Calculated properties

1. HfTiSn₂C₄ (No. 156), ε_biax = -3% in the (112̄0) plane: r2SCAN meta-GGA lowest optical phonon at the zone centre (negative if imaginary) 58.09 cm⁻¹, mean electronic relative permittivity 10.81, long-wavelength refractive index (mean over directions) 3.288